First-principles data

* NbSi4C5 [R3m], neutral Si-on-Nb antisite, 40-atom cell, from the pure elements: HSE06 (remark: doubtful: it includes the strain energy of another functional's geometry) defect formation energy -0.63 eV
* NaBaNb2O6 [Cmmm], neutral interstitial O, 30-atom cell, from the pure elements: MS-PBEl (remark: doubtful: it includes the strain energy of another functional's geometry) defect formation energy -0.86 eV
* LaIrCoSi2 [I-4m2], neutral Si vacancy, 25-atom cell, from the pure elements: r2SCAN+rVV10 defect formation energy 3.54 eV
* CaRh2 [Fd-3m], neutral N interstitial, 24-atom cell, Ca-rich: GGA-PBEsol defect formation energy -0.09 eV
* YRh4Ga2Al [R-3m], neutral Rh-on-Ga antisite, 32-atom cell, from the pure elements: r²SCAN defect formation energy 1.71 eV
* CaMg2MnSe4 [Fmmm], neutral Mg vacancy, 32-atom cell, from the pure elements: MACE-MPA-0 (machine-learned potential) defect formation energy 1.94 eV
* Ti6VSb2 [P-62m], neutral Sb vacancy, 27-atom cell, from the pure elements: r2SCAN+D3(BJ) defect formation energy 3.88 eV
* In3AlNP3 [R3m], neutral P vacancy (site 2 of 6), 48-atom cell, from the pure elements: r²SCAN defect formation energy 4.02 eV
* Sc5CuS8 [F-43m], neutral antisite Cu on the S sublattice (next to 1 Cu and 3 Sc), 28-atom cell, from the pure elements: r²SCAN defect formation energy 4.75 eV
* Na6CdGe2 [C2/m], neutral antisite Na on the Cd sublattice, 36-atom cell, from the pure elements: MS-B86bl (remark: doubtful: it includes the strain energy of another functional's geometry) defect formation energy 1.06 eV
* Fe2Si3 [P-3m1], neutral antisite Si on the Fe sublattice, 30-atom cell, Si-rich: PET-OMat-S (machine-learned potential) defect formation energy 0.53 eV
* Ga5AlP2As4 [Pmm2], neutral antisite Al on the Ga sublattice (site 4 of 5), 24-atom cell, from the pure elements: LDA (remark: doubtful: it includes the strain energy of another functional's geometry) defect formation energy -0.38 eV
* Zr4C3O [Cmmm], neutral H in an interstitial position, 32-atom cell, from the pure elements: MACE-MPA-0 (machine-learned potential) defect formation energy 0.90 eV
* Y4ZnSe3 [I4/mmm], neutral Y vacancy (next to 5 Se and 1 Zn), 32-atom cell, from the pure elements: vdW-DF (remark: doubtful: it includes the strain energy of another functional's geometry) defect formation energy 1.64 eV
* Ta2MoSe4Te2 [P3m1], neutral Ta vacancy (site 1 of 2), 36-atom cell, from the pure elements: r²SCAN (remark: doubtful: it includes the strain energy of another functional's geometry) defect formation energy 4.11 eV
* ordered Hf0.75Zr0.25S1.75Se0.25 [P3m1], neutral S vacancy (site 4 of 7), 36-atom cell, from the pure elements: SevenNet-0+D3(BJ) (machine-learned potential) defect formation energy 3.35 eV
* Ru2NiCu [P4/mmm], neutral antisite Cu on the Ru sublattice, 36-atom cell, from the pure elements: HSE06 (remark: doubtful: it includes the strain energy of another functional's geometry) defect formation energy -0.50 eV
* Ti2CoCuAl4 [R-3m], neutral Al vacancy (8-fold site), 32-atom cell, from the pure elements: r²SCAN defect formation energy -1.09 eV
* NbTi3O8 [Pmm2], neutral antisite Nb on the Ti sublattice (site 1 of 3), 24-atom cell, from the pure elements: vdW-DF3-opt2 (remark: doubtful: it includes the strain energy of another functional's geometry) defect formation energy 2.28 eV
* ordered Sr0.5Ca0.5PbTe2 [P2/m], neutral Te vacancy (next to 1 Ca, 3 Pb and 2 Sr), 32-atom cell, from the pure elements: r2SCAN+SOC (remark: doubtful: it includes the strain energy of another functional's geometry) defect formation energy 2.90 eV
* MnRuNiGa [F-43m], neutral antisite Ru on the Ga sublattice, 32-atom cell, from the pure elements: MACE-MPA-0 (machine-learned potential) defect formation energy 2.16 eV
* TiTaAl4 [I-4m2], neutral Ta vacancy, 24-atom cell, from the pure elements: r²SCAN defect formation energy 1.09 eV
* ordered W0.25Mo0.75S0.25Se1.75 [P3m1], neutral interstitial Se, 36-atom cell, from the pure elements: PET-OMat-S (machine-learned potential) (remark: doubtful: it includes the strain energy of another functional's geometry) defect formation energy 2.40 eV
* Nb2PtGa3 [P63/mmc], neutral Nb vacancy, 36-atom cell, from the pure elements: r2SCAN+rVV10 defect formation energy 2.99 eV
* Cr2Ir [Fd-3m], neutral Ir vacancy, 24-atom cell, Ir-rich: r²SCAN defect formation energy 3.93 eV
* Nb3ReSe8, neutral Se vacancy (site 2 of 4) in a sheet, 36-atom cell, from the pure elements: r²SCAN (remark: doubtful: it includes the strain energy of another functional's geometry) defect formation energy 2.74 eV
* MgInAl [P4/nmm], neutral antisite Al on the In sublattice, 54-atom cell, from the pure elements: SevenNet-l3i5 (machine-learned potential) defect formation energy 0.16 eV
* Sb2Se [P-3m1], neutral interstitial Se, 36-atom cell, Se-rich: HSE06+D3(BJ) (remark: doubtful: it includes the strain energy of another functional's geometry) defect formation energy 0.88 eV
* SrCu [Pnma], neutral interstitial Sr, 32-atom cell, Sr-rich: HSE06 (remark: doubtful: it includes the strain energy of another functional's geometry) defect formation energy 2.39 eV
* Rb2TeBr4I2 [I4/m], neutral I vacancy, 36-atom cell, from the pure elements: SevenNet-l3i5 (machine-learned potential) defect formation energy 0.58 eV
* In4Ga2PAs5 [Pm], neutral antisite As on the Ga sublattice (site 1 of 2), 24-atom cell, from the pure elements: SevenNet-0 (machine-learned potential) defect formation energy 1.22 eV
* CoAl11 [P-3m1], neutral B in an interstitial position, 48-atom cell, Co-rich: HSE06 (remark: doubtful: it includes the strain energy of another functional's geometry) defect formation energy 1.08 eV